TlNdS2 (R-3m, No. 166) / r²SCAN / K0: 46 GPa
Rb3BeCl5 (Fm-3m, No. 225) / r²SCAN+rVV10 / K0: 16 GPa
NpP2 (I4mm, No. 107) / r²SCAN / K0: 78 GPa
Hf2Ti2Ag3 (I4/mmm, No. 139), spin polarization neglected / r²SCAN / K0: 123 GPa